{"compound": "tetragonal Ag3CuS2", "space_group": "I41/a", "system": "+1.6% biaxial strain in the (001) plane", "method": "r2SCAN+D4", "effective mass of electrons [m_0]": 0.44}
{"compound": "IrMn", "space_group": "P4/mmm", "method": "rMS-RPBEl", "calculated band-gap energy [eV]": 0.00}
{"compound": "orthorhombic Ba2SnWS6", "space_group": "Pmn21", "method": "DFT-PBEsol", "calculated band-gap energy [eV]": 0.25}
{"compound": "MgCoIrSn", "space_group": "F-43m", "method": "MS-B86bl", "volume [Å³ per atom]": 15.3}
{"compound": "hexagonal U2Nb", "space_group": "P6/mmm", "method": "LDA+SOC", "mean density of states in a window of roughly ±0.2 eV centred on EF [states/eV per atom]": 1.499, "mean Fermi speed [10⁵ m/s]": 2.030}
{"compound": "trigonal V4Mo3Ru2", "space_group": "P-3m1", "method": "AM05", "volume [Å³ per atom]": 13.8}
{"compound": "trigonal GeSi10C5", "space_group": "P3m1", "system": "at 12 GPa", "method": "DFT-r2SCAN", "mean density of states in a window of roughly ±0.4 eV centred on EF [states/eV per atom]": 0.228}
{"compound": "rhombohedral CsNaInBi", "space_group": "R3m", "method": "PET-OMAD-S (machine-learned potential)", "bulk modulus [GPa]": 13}
{"compound": "monoclinic CrTa4VB6", "space_group": "P2/m", "method": "HSE12s", "volume [Å³ per atom]": 11.0}
{"compound": "tetragonal Ta5MoCo4", "space_group": "P4/mmm", "method": "EAM (force field)", "bulk modulus [GPa]": 172}
{"compound": "Zn2Pd6B", "space_group": "Fm-3m", "method": "mBEEF", "mean density of states in a window of roughly ±0.2 eV centred on EF [states/eV per atom]": 0.454}
{"compound": "tetragonal W6PtRh", "space_group": "P4/mmm", "system": "-2% uniaxial strain along [001]", "method": "DFT-PBEsol", "mean density of states in a window of roughly ±0.2 eV centred on EF [states/eV per atom]": 0.896, "energy relative to the unstrained structure [meV per atom]": 3.258, "uniaxial stress σ (positive in tension) [GPa]": -3.136}